Calculated properties

[DFT (r2SCAN)] monoclinic La₄PdPtSi₆ [No. 5]: mean distance from Pd to its 3 nearest neighbours = 2.466 Å, mean distance from Pt to its 3 nearest neighbours = 2.436 Å